Computed values

| compound | case | functional | remark | minimum resonant phonon-scattering frequency, sharp or broad, from the phase shifts δ(ω) [THz] |
|---|---|---|---|---|
| 4H-silicon carbide | Fe_i, 4H host, defect charge -2 | PBEsol (partly with r2SCAN force constants) + T-matrix | not checked against measurements; the defect's scattering is probably a little low; a charged defect's resonance can depend on the cell's size; from a small supercell, whose images affect the defect strongly | 6.9 |